Relaxed structures from a DFT study of interstitial Be at the In core of the 30° Shockley partial in InP (F-43m)

They can include metastable forms and reference structures, such as a clean host or a free molecule. Learned potentials proposed many of the starting structures, and made any amorphous part.

The defect in the perfect supercell (BeIn288P288, charge +1, net moment 1 μB), relaxed in r2SCAN:
577
Lattice="21.7031 -20.4618 0 21.7031 20.4618 0 0 0 16.707" pbc="T T T"
P 21.704 -17.902 0.001
In 24.116 -17.051 0.001
P 16.88 -14.488 0.001
P 24.113 -14.494 0
In 19.292 -13.637 0.001
In 26.523 -13.644 0.001
P 12.057 -11.081 0
P 19.29 -11.081 0
P 26.52 -11.086 0.001
In 14.468 -10.228 0
In 21.701 -10.23 0.001
In 28.929 -10.237 0.003
P 14.468 -7.671 0
P 21.7 -7.672 0
P 28.922 -7.678 0.003
In 9.647 -6.819 0
In 16.879 -6.819 0
In 24.109 -6.821 0.001
In 31.324 -6.824 0.018
P 9.645 -4.262 -0.001
P 16.879 -4.261 0
P 24.111 -4.264 0.002
P 38.606 -4.269 0.037
In 12.057 -3.41 0
In 19.29 -3.41 0.001
In 26.518 -3.41 0.007
P 4.821 -0.854 -0.001
P 12.056 -0.852 0
P 19.291 -0.852 0
P 26.524 -0.853 0.002
P 40.998 -0.848 0.004
In 0.007 0.005 0.003
In 7.234 -0.002 0
In 14.467 0 -0.001
In 21.702 -0.002 0.001
In 28.931 0.004 0.004
In 36.166 0.024 0.018
P 7.232 2.556 0
P 14.467 2.559 -0.001
P 21.703 2.556 0
P 28.936 2.559 0.002
P 36.17 2.573 0.004
In 9.644 3.406 0
In 24.114 3.408 0.001
In 31.345 3.417 0.007
In 38.585 3.42 0.004
P 9.643 5.965 0.001
P 24.116 5.966 0.001
P 31.348 5.971 0.002
In 12.054 6.811 0.003
In 19.294 6.809 0.003
In 26.527 6.819 0.001
In 33.759 6.826 0.001
P 12.054 9.372 0.003
P 19.299 9.368 0.008
P 26.528 9.377 0.001
In 14.468 10.204 0.013
In 21.711 10.224 0.002
In 28.939 10.231 0.001
P 14.481 12.767 0.037
P 21.715 12.783 0.008
P 28.939 12.788 0
In 16.886 13.636 0.009
In 24.126 13.641 0.003
In 19.316 17.059 0.013
In 20.5 -17.047 2.089
P 20.496 -14.492 2.089
P 27.73 -14.495 2.089
In 15.673 -13.636 2.09
In 22.908 -13.64 2.089
P 15.673 -11.08 2.089
P 22.906 -11.083 2.089
P 30.139 -11.087 2.089
In 10.851 -10.228 2.088
In 18.084 -10.228 2.089
In 25.316 -10.232 2.089
P 10.851 -7.672 2.088
P 18.084 -7.671 2.089
P 25.314 -7.674 2.09
P 32.55 -7.679 2.091
In 13.263 -6.819 2.088
In 20.494 -6.819 2.089
In 27.721 -6.82 2.092
In 34.957 -6.824 2.108
P 6.028 -4.263 2.086
P 13.261 -4.262 2.088
P 20.496 -4.262 2.09
P 27.739 -4.263 2.087
P 34.971 -4.267 2.077
In 8.44 -3.41 2.087
In 15.672 -3.41 2.088
In 22.906 -3.411 2.091
In 30.152 -3.411 2.084
In 37.376 -3.402 2.108
P 1.208 -0.852 2.09
P 8.439 -0.853 2.088
P 15.673 -0.852 2.088
P 22.908 -0.854 2.089
P 30.147 -0.856 2.086
P 37.38 -0.848 2.091
In 3.621 0.001 2.089
In 10.851 -0.002 2.088
In 18.084 -0.001 2.087
In 25.318 0 2.091
In 32.558 -0.01 2.084
In 39.793 0.008 2.092
P 32.557 2.55 2.087
P 3.617 2.558 2.089
P 10.85 2.556 2.089
P 18.084 2.558 2.086
P 25.32 2.557 2.089
P 39.79 2.562 2.09
In 6.029 3.409 2.089
In 13.261 3.405 2.089
In 20.497 3.405 2.089
In 27.73 3.41 2.091
In 34.962 3.42 2.093
P 13.262 5.964 2.089
P 20.5 5.963 2.09
P 27.732 5.967 2.09
P 34.964 5.974 2.09
In 8.437 6.816 2.089
In 15.675 6.808 2.09
In 22.911 6.816 2.089
In 30.143 6.822 2.091
P 15.68 9.367 2.095
P 22.913 9.375 2.09
P 30.144 9.378 2.09
In 10.845 10.223 2.092
In 18.09 10.223 2.091
In 25.325 10.229 2.089
P 18.092 12.784 2.092
P 25.325 12.787 2.09
In 20.505 13.639 2.091
In 27.737 13.642 2.089
P 20.508 16.196 2.095
In 22.92 17.053 2.091
P 21.704 -17.902 4.177
In 24.116 -17.05 4.177
P 16.879 -14.49 4.177
P 24.113 -14.494 4.177
In 19.291 -13.638 4.177
In 26.524 -13.643 4.177
P 12.056 -11.08 4.177
P 19.289 -11.082 4.177
P 26.522 -11.085 4.177
In 14.467 -10.228 4.177
In 21.7 -10.229 4.177
In 28.932 -10.234 4.177
P 14.467 -7.671 4.177
P 21.699 -7.672 4.177
P 28.932 -7.676 4.177
In 9.648 -6.819 4.177
In 16.878 -6.819 4.177
In 24.108 -6.819 4.177
In 31.339 -6.824 4.177
P 9.644 -4.262 4.177
P 16.878 -4.261 4.177
P 24.119 -4.262 4.177
P 31.354 -4.267 4.177
P 38.592 -4.267 4.177
In 4.83 -3.41 4.177
In 12.056 -3.411 4.177
In 19.288 -3.409 4.177
In 26.531 -3.411 4.177
In 33.761 -3.411 4.176
P 4.824 -0.853 4.177
P 12.055 -0.853 4.177
P 19.289 -0.851 4.177
P 26.529 -0.854 4.177
P 33.765 -0.857 4.177
P 40.998 -0.85 4.177
In 0.005 0.004 4.177
In 7.236 -0.001 4.177
In 14.467 -0.003 4.177
In 21.701 -0.002 4.177
In 28.94 -0.003 4.177
In 36.171 0.009 4.177
P 7.234 2.557 4.177
P 14.468 2.556 4.177
P 21.703 2.555 4.177
P 28.939 2.554 4.177
P 36.172 2.563 4.177
In 9.645 3.406 4.177
In 16.88 3.402 4.177
In 24.113 3.408 4.177
In 31.351 3.405 4.177
In 38.584 3.417 4.177
P 9.644 5.965 4.177
P 16.883 5.961 4.177
P 24.116 5.966 4.177
P 31.35 5.963 4.177
In 12.055 6.813 4.177
In 19.293 6.814 4.177
In 26.526 6.82 4.177
In 33.757 6.827 4.177
P 12.055 9.373 4.177
P 19.296 9.373 4.177
P 26.528 9.377 4.177
In 14.465 10.22 4.177
In 21.708 10.226 4.177
In 28.939 10.232 4.177
P 14.474 12.781 4.177
P 21.708 12.785 4.177
P 28.94 12.789 4.177
In 16.884 13.637 4.177
In 24.121 13.64 4.177
P 24.121 16.197 4.177
In 19.3 17.057 4.177
In 34.956 -6.824 6.246
In 37.377 -3.401 6.245
In 20.5 -17.047 6.265
P 20.496 -14.492 6.265
P 27.73 -14.495 6.265
In 15.673 -13.636 6.265
In 22.908 -13.64 6.265
P 15.673 -11.08 6.265
P 22.906 -11.083 6.265
P 30.139 -11.087 6.264
In 10.851 -10.228 6.266
In 18.084 -10.228 6.265
In 25.316 -10.232 6.264
P 10.851 -7.672 6.266
P 18.084 -7.671 6.265
P 25.314 -7.674 6.264
P 32.55 -7.679 6.263
In 13.263 -6.819 6.266
In 20.494 -6.819 6.265
In 27.721 -6.82 6.261
P 6.028 -4.263 6.268
P 13.261 -4.262 6.266
P 20.496 -4.262 6.264
P 27.739 -4.263 6.267
P 34.972 -4.268 6.277
In 8.44 -3.41 6.267
In 15.672 -3.41 6.266
In 22.906 -3.41 6.263
In 30.152 -3.411 6.269
P 1.208 -0.852 6.265
P 8.439 -0.853 6.266
P 15.673 -0.852 6.266
P 22.908 -0.853 6.265
P 30.147 -0.856 6.268
P 37.38 -0.848 6.263
In 3.621 0.001 6.265
In 10.851 -0.002 6.266
In 18.084 -0.001 6.266
In 25.318 0 6.263
In 32.558 -0.009 6.27
In 39.793 0.008 6.262
P 32.557 2.55 6.268
P 3.617 2.558 6.265
P 10.85 2.556 6.265
P 18.084 2.558 6.268
P 25.32 2.557 6.265
P 39.79 2.562 6.265
In 6.029 3.409 6.265
In 13.262 3.405 6.265
In 20.497 3.405 6.265
In 27.73 3.41 6.263
In 34.962 3.42 6.261
P 13.262 5.964 6.265
P 20.5 5.963 6.264
P 27.732 5.967 6.265
P 34.964 5.974 6.264
In 8.437 6.816 6.265
In 15.675 6.808 6.264
In 22.911 6.816 6.265
In 30.143 6.822 6.263
P 15.68 9.368 6.259
P 22.913 9.375 6.264
P 30.144 9.378 6.265
In 10.845 10.223 6.262
In 18.09 10.223 6.263
In 25.325 10.229 6.265
P 18.092 12.784 6.263
P 25.325 12.787 6.264
In 20.505 13.639 6.263
In 27.737 13.642 6.265
P 20.508 16.196 6.259
In 22.92 17.053 6.264
In 31.324 -6.825 8.336
P 38.607 -4.269 8.316
In 26.518 -3.409 8.347
In 28.931 0.004 8.35
In 36.166 0.024 8.336
In 31.345 3.417 8.347
P 19.3 9.368 8.346
In 14.468 10.203 8.341
P 14.481 12.766 8.316
P 21.715 12.783 8.346
In 16.886 13.636 8.346
In 19.317 17.06 8.341
P 21.704 -17.902 8.353
In 24.116 -17.051 8.353
P 16.88 -14.488 8.353
P 24.112 -14.494 8.354
In 19.292 -13.637 8.353
In 26.523 -13.644 8.353
P 12.057 -11.081 8.354
P 19.29 -11.081 8.354
P 26.52 -11.086 8.353
In 14.468 -10.227 8.354
In 21.701 -10.23 8.353
In 28.93 -10.237 8.35
P 14.468 -7.671 8.354
P 21.7 -7.673 8.354
P 28.922 -7.678 8.35
In 9.647 -6.819 8.354
In 16.879 -6.819 8.354
In 24.109 -6.821 8.353
P 9.645 -4.262 8.355
P 16.879 -4.261 8.354
P 24.111 -4.264 8.352
P 31.362 -4.268 8.368
In 4.821 -3.411 8.356
In 12.057 -3.41 8.354
In 19.29 -3.41 8.353
In 33.782 -3.426 8.387
P 4.82 -0.854 8.355
P 12.056 -0.852 8.354
P 19.291 -0.852 8.354
P 26.524 -0.853 8.352
P 33.769 -0.864 8.368
P 40.998 -0.848 8.351
In 0.007 0.005 8.351
In 7.234 -0.002 8.354
In 14.468 0 8.354
In 21.702 -0.002 8.353
P 7.232 2.556 8.354
P 14.468 2.559 8.355
P 21.703 2.556 8.354
P 28.936 2.559 8.352
P 36.17 2.573 8.351
In 9.644 3.406 8.353
In 16.878 3.411 8.356
In 24.114 3.408 8.353
In 38.585 3.42 8.351
P 9.643 5.965 8.353
P 16.878 5.972 8.359
P 24.116 5.966 8.354
P 31.348 5.971 8.352
In 12.054 6.811 8.351
In 19.294 6.809 8.351
In 26.527 6.819 8.353
In 33.759 6.826 8.353
P 12.053 9.372 8.351
P 26.528 9.377 8.354
In 21.711 10.224 8.353
In 28.939 10.231 8.353
P 28.939 12.788 8.354
In 24.126 13.641 8.351
P 24.109 16.198 8.359
In 20.504 -17.044 10.442
P 20.497 -14.489 10.442
P 27.726 -14.499 10.442
In 15.674 -13.635 10.441
In 22.909 -13.639 10.442
P 15.673 -11.08 10.442
P 22.906 -11.083 10.442
P 30.13 -11.094 10.441
In 10.852 -10.228 10.442
In 18.085 -10.228 10.442
In 25.316 -10.232 10.441
P 10.852 -7.672 10.442
P 18.084 -7.671 10.442
P 25.314 -7.675 10.442
P 32.51 -7.695 10.434
In 34.909 -6.897 10.352
In 13.263 -6.819 10.442
In 20.494 -6.819 10.442
In 27.721 -6.823 10.441
P 6.027 -4.263 10.443
P 13.262 -4.261 10.442
P 20.495 -4.262 10.442
P 27.718 -4.265 10.439
In 8.44 -3.41 10.443
In 15.674 -3.409 10.442
In 22.905 -3.41 10.441
In 30.117 -3.403 10.428
In 37.43 -3.333 10.352
P 1.2 -0.855 10.443
P 8.439 -0.852 10.442
P 15.674 -0.851 10.442
P 22.908 -0.853 10.442
P 30.137 -0.849 10.441
P 37.382 -0.804 10.434
In 3.616 -0.002 10.443
In 10.851 0 10.442
In 18.085 0 10.442
In 25.317 0 10.441
In 32.538 0.022 10.429
In 39.808 0.023 10.437
P 3.614 2.555 10.442
P 10.851 2.559 10.442
P 18.085 2.559 10.443
P 25.32 2.557 10.442
P 32.552 2.571 10.439
P 39.792 2.572 10.441
In 6.026 3.406 10.442
In 13.262 3.41 10.443
In 20.498 3.406 10.442
In 27.73 3.412 10.441
In 34.964 3.42 10.441
P 13.262 5.972 10.443
P 20.5 5.965 10.442
P 27.732 5.968 10.442
P 34.965 5.974 10.442
In 8.434 6.809 10.442
In 15.671 6.827 10.448
In 22.911 6.816 10.442
In 30.142 6.823 10.441
P 15.673 9.397 10.446
P 22.913 9.375 10.442
P 30.144 9.379 10.442
In 10.835 10.204 10.437
In 18.099 10.203 10.434
In 25.325 10.229 10.442
P 18.116 12.766 10.411
P 25.324 12.787 10.442
In 20.527 13.636 10.434
In 27.736 13.641 10.442
P 20.478 16.193 10.446
In 22.901 17.051 10.448
P 35.046 -4.321 10.582
P 21.698 -17.911 12.531
In 24.111 -17.055 12.531
P 16.879 -14.488 12.531
P 24.11 -14.497 12.53
In 19.292 -13.637 12.53
In 26.522 -13.646 12.53
P 12.057 -11.08 12.531
P 19.29 -11.081 12.53
P 26.519 -11.087 12.53
In 14.468 -10.227 12.53
In 21.701 -10.23 12.53
In 28.928 -10.238 12.53
P 14.468 -7.671 12.53
P 21.699 -7.673 12.53
P 28.927 -7.678 12.53
In 9.647 -6.819 12.531
In 16.879 -6.819 12.53
In 24.109 -6.821 12.53
In 31.332 -6.825 12.531
Be 36.177 -5.12 12.526
P 9.645 -4.262 12.531
P 16.879 -4.261 12.53
P 24.11 -4.263 12.53
P 31.3 -4.268 12.53
P 38.424 -4.32 12.53
In 4.822 -3.41 12.531
In 12.057 -3.41 12.53
In 19.29 -3.41 12.53
In 26.517 -3.408 12.53
In 33.653 -3.336 12.53
P 4.821 -0.853 12.531
P 12.056 -0.852 12.53
P 19.291 -0.852 12.53
P 26.523 -0.852 12.53
P 40.976 -0.864 12.531
P 33.749 -0.806 12.531
In 7.235 0 12.53
In 14.468 0 12.53
In 21.702 -0.002 12.53
In 28.93 0.005 12.531
In 36.17 0.017 12.531
P 7.235 2.558 12.53
P 14.468 2.559 12.53
P 21.704 2.556 12.53
P 28.936 2.56 12.531
P 36.171 2.568 12.531
In 9.647 3.411 12.53
In 16.879 3.41 12.53
In 24.114 3.408 12.531
In 31.344 3.417 12.531
In 38.585 3.42 12.531
P 9.649 5.972 12.53
P 16.88 5.972 12.531
P 24.116 5.966 12.531
P 31.348 5.972 12.531
In 12.061 6.828 12.531
In 19.296 6.811 12.531
In 26.527 6.82 12.531
In 33.759 6.826 12.531
P 12.061 9.398 12.53
P 19.298 9.372 12.531
P 26.528 9.377 12.531
In 21.712 10.224 12.531
In 28.94 10.231 12.531
In 14.468 10.272 12.53
P 21.71 12.784 12.531
P 28.939 12.788 12.531
P 14.469 12.957 12.53
In 16.988 13.564 12.531
In 24.124 13.64 12.531
P 24.11 16.197 12.531
In 19.252 17.037 12.53
In 21.696 20.454 12.531
P 35.047 -4.321 14.478
In 20.504 -17.043 14.619
P 20.497 -14.489 14.619
P 27.726 -14.499 14.619
In 15.674 -13.635 14.62
In 22.909 -13.639 14.619
P 15.673 -11.08 14.619
P 22.906 -11.083 14.619
P 30.13 -11.094 14.62
In 10.852 -10.228 14.619
In 18.085 -10.228 14.619
In 25.315 -10.232 14.619
P 10.852 -7.672 14.619
P 18.084 -7.671 14.619
P 25.314 -7.675 14.619
P 32.51 -7.695 14.628
In 13.263 -6.819 14.619
In 20.494 -6.819 14.619
In 27.721 -6.822 14.62
P 6.027 -4.263 14.618
P 13.262 -4.261 14.619
P 20.495 -4.262 14.619
P 27.718 -4.265 14.622
In 8.44 -3.41 14.618
In 15.674 -3.41 14.619
In 22.905 -3.41 14.62
In 30.117 -3.403 14.634
P 1.2 -0.855 14.618
P 8.439 -0.852 14.619
P 15.674 -0.851 14.619
P 22.908 -0.853 14.619
P 30.137 -0.849 14.62
P 37.382 -0.805 14.628
In 3.616 -0.002 14.618
In 10.851 0 14.618
In 18.085 0 14.619
In 25.317 0 14.62
In 32.539 0.021 14.633
In 39.807 0.023 14.625
P 3.614 2.555 14.619
P 10.851 2.559 14.619
P 18.085 2.559 14.618
P 25.32 2.557 14.619
P 32.552 2.571 14.622
P 39.792 2.572 14.62
In 6.026 3.405 14.618
In 13.262 3.41 14.618
In 20.498 3.406 14.619
In 27.73 3.412 14.62
In 34.964 3.42 14.621
P 13.262 5.972 14.618
P 20.5 5.965 14.62
P 27.732 5.968 14.62
P 34.965 5.974 14.619
In 8.434 6.809 14.619
In 15.671 6.827 14.613
In 22.911 6.816 14.619
In 30.142 6.823 14.62
P 15.672 9.397 14.614
P 22.913 9.375 14.62
P 30.144 9.379 14.619
In 10.835 10.204 14.624
In 18.099 10.204 14.627
In 25.325 10.229 14.619
P 25.324 12.787 14.62
In 20.527 13.637 14.627
In 27.736 13.641 14.619
P 20.478 16.193 14.614
In 22.901 17.051 14.614
In 34.91 -6.896 14.708
In 37.429 -3.334 14.708
P 18.116 12.766 14.651
P 31.363 -4.268 16.694
In 4.821 -3.41 16.705
In 33.783 -3.427 16.671
P 33.769 -0.865 16.694
In 16.878 3.411 16.705
P 16.878 5.972 16.702
P 24.109 16.198 16.703
